First-principles data

Formula	Symmetry	System	Functional	Result
Sn3PbO4	-	sheet, -1.6% uniaxial strain in its plane, at right angles to a shortest lattice vector	PBEsol	mean distance to the nearest neighbour 2.214 Å; height between the outermost atoms 2.465 Å; shortest distance from Pb to its first shell of neighbours 2.320 Å; longest distance from Pb to its first shell of neighbours 2.320 Å; transverse strain in the plane 0.016 %
gallium aluminum oxide (GaAlO3)	R32, no. 155	ε_biax = -3.6% in the (10-10) plane, all other strains zero	PBE	mean distance to the nearest neighbour 1.859 Å; shortest distance from Ga to its first shell of neighbours 1.880 Å; longest distance from Ga to its first shell of neighbours 2.087 Å
rutile O2Ti	-	applied [110]–[001] shear of +5.4%	PBEsol	mean distance to the nearest neighbour 1.935 Å; shortest distance from Ti to its first shell of neighbours 1.923 Å; longest distance from Ti to its first shell of neighbours 1.981 Å
tin magnesium oxide (SnMgO2)	-	free-standing 2D crystal	PBEsol	mean distance to the nearest neighbour 2.046 Å; height between the outermost atoms 1.463 Å; lattice constant a 3.897 Å; mean distance from the Mg site to its 4 nearest neighbours 1.981 Å
titanium carbide (TiC)	Fm-3m, no. 225	in the VC lattice	LDA	mean distance to the nearest neighbour 2.046 Å; mean distance from the Ti site to its 6 nearest neighbours 2.046 Å
ordered Ta0.5Nb0.5C	Imm2, no. 44	in the TaNbN2 lattice	PBE	mean distance to the nearest neighbour 2.235 Å; mean distance from the C site to its 6 nearest neighbours 2.236 Å
barium tantalum lead oxide (Ba3TaPb2O9)	P4/mmm, no. 123	in the Ba3TaTi2O9 lattice	PBE	mean distance to the nearest neighbour 2.158 Å; mean distance from the Pb site to its 6 nearest neighbours 2.059 Å
C15 Fe2Zr	-	-2.25% [110] uniaxial strain, lateral dimensions fixed	PBEsol	mean distance to the nearest neighbour 2.554 Å; shortest distance from Zr to its first shell of neighbours 2.827 Å; longest distance from Zr to its first shell of neighbours 2.997 Å